Simulation summary

Task: estimate the ωB97M-V//ωB97X-D3(BJ) result for the gas-phase dissociation GaMeI⁻ → GaMe + I⁻ (remark: not checked against measurements).
Answer: dissociation energy D_0 0.79 eV

Q: What does ωB97M-V//ωB97X-D3(BJ) give for InH2Br⁺ → Br⁺ + InH2 in the gas phase (remark: not checked against measurements)?
A: The dissociation energy D_0 is 5.65 eV.

Q: What does ωB97M-V//ωB97X-D3(BJ) give for the gas-phase dissociation InBr3(NCMe)⁻ (in loosely held pieces) → InBr3⁻ + MeCN (NCMe: acetonitrile) (remark: not checked against measurements)?
A: The dissociation energy D_0 is 0.48 eV.

Q: What does ωB97M-V//ωB97X-D3(BJ) give for the gas-phase dissociation AlCl2(NHtBu)⁻ → AlCl(NHtBu)⁻ + Cl (remark: not checked against measurements)?
A: The dissociation energy D_0 is 3.94 eV.

Q: What does ωB97M-V//ωB97X-D3(BJ) give for the gas-phase dissociation Ru(EtCp)(CO)2⁺ (rearranged) → Ru(CO)2 + EtCp⁺ (remark: not checked against measurements; a ground state's spin is unsure)?
A: The dissociation energy D_0 is 5.56 eV.

Q: What does ωB97M-V//ωB97X-D3(BJ) give for RhOBr2⁺ → O⁺ + RhBr2 in the gas phase (remark: not checked against measurements)?
A: The dissociation energy D_0 is 6.87 eV.

Task: estimate the ωB97M-V//ωB97X-D3(BJ) result for the gas-phase dissociation RuHF⁻ → RuF + H⁻ (remark: not checked against measurements; unsure, as CCSD(T) disagrees).
Answer: dissociation energy D_0 3.75 eV

Q: What does ωB97M-V//ωB97X-D3(BJ) give for GaBrI⁺ → I⁺ + GaBr in the gas phase (remark: not checked against measurements)?
A: The dissociation energy D_0 is 3.53 eV.

Task: estimate the ωB97M-V//ωB97X-D3(BJ) result for the gas-phase dissociation InMe(O2CH)⁺ → In(O2CH)⁺ + CH3 (remark: not checked against measurements).
Answer: dissociation energy D_0 3.10 eV

Task: estimate the ωB97M-V//ωB97X-D3(BJ) result for the gas-phase dissociation CuH(acac)⁺ (rearranged) → CuH + acac⁺ (rearranged) (acac: acetylacetonato) (remark: not checked against measurements).
Answer: dissociation energy D_0 4.49 eV

Task: estimate the ωB97M-V//ωB97X-D3(BJ) result for the gas-phase dissociation CCl2BrI⁺ → CCl2Br⁺ + I (remark: not checked against measurements; the ion is at best metastable).
Answer: dissociation energy D_0 -0.11 eV

Task: estimate the ωB97M-V//ωB97X-D3(BJ) result for BF2I⁺ → I⁺ + BF2 in the gas phase (remark: not checked against measurements).
Answer: dissociation energy D_0 3.74 eV

Task: estimate the ωB97M-V//ωB97X-D3(BJ) result for the reaction InCl3(NH3)⁺(g) → InCl3⁺(g) + NH3(g) (remark: not checked against measurements).
Answer: dissociation energy D_0 2.09 eV

Q: What does ωB97M-V//ωB97X-D3(BJ) give for the gas-phase dissociation AlH2(NCO)⁻ → AlH(NCO) + H⁻ (remark: not checked against measurements)?
A: The dissociation energy D_0 is 3.47 eV.

Task: estimate the ωB97M-V//ωB97X-D3(BJ) result for the gas-phase reaction GeCl3(OH)⁻ → GeCl3⁻ + OH (remark: not checked against measurements).
Answer: dissociation energy D_0 1.92 eV

Q: What does ωB97M-V//ωB97X-D3(BJ) give for CHCl2Br⁺ → Br⁺ + CHCl2 in the gas phase (remark: not checked against measurements)?
A: The dissociation energy D_0 is 3.63 eV.